monoclinic Ca1 Cd1 I4 in C2/m, 2D sheet, thickness 1 layer by HSE06+D3 → calculated lowest direct bandgap 3.649 eV, harmonic average of the effective mass of holes over crystal directions 0.828 m0